Calculated properties

One impact of a neutral 25 eV Ar atom on chlorinated monoclinic HfO2(-111), with 2.3 terminal Cl and 6.9 bridging Cl per nm² (incident along the normal, on a line that passes 0.48 Å from Cl 1.1 Å above the top and 1.72 Å from Hf 0.6 Å below the top, slab at 0 K, at the moment of the greatest force on the projectile) was studied in RPBE on r2SCAN geometries (remark: not checked against measurements; one trajectory, not a mean), where its PE vs. resting slab + distant projectile equals 11.93 eV.

Within PBEsol on r2SCAN geometries, one impact of a neutral 25 eV He atom on pristine W(100) (incident along the normal, on a line that passes 1.87 Å from W at the top and 1.94 Å from W at the top, slab at 0 K, at the moment of the greatest force on the projectile) (remark: not checked against measurements; one trajectory, not a mean) is found to have a PE vs. resting slab + distant projectile of 22.71 eV.

One impact of a neutral 5 eV Ar atom on C(0001) (graphite) (incident at 60° from the normal, on a line that passes 1.38 Å from C at the top and 1.31 Å from C at the top, slab at 0 K, at the moment of the greatest force on the projectile) was studied in r2SCAN+rVV10 on r2SCAN geometries (remark: not checked against measurements; one trajectory, not a mean), where its PE vs. resting slab + distant projectile equals 0.85 eV.

One impact of a neutral 75 eV Ar atom on free monolayer of h-BN (incident along the normal, aimed at a point 0.1 Å from the highest B atom, on a line that passes 0.10 Å from B at the top and 1.38 Å from N at the top, slab at 0 K, at the moment of the greatest force on the projectile) was studied in r2SCAN+rVV10 on r2SCAN geometries (remark: not checked against measurements; one trajectory, not a mean), where its PE vs. resting slab + distant projectile equals 29.97 eV.